orthorhombic Nb₅Si₃ (space group Fmmm), Ga on the Nb site (site 1 of 3), 1 of 20 replaced by HSE06 => substitution energy 2.36 eV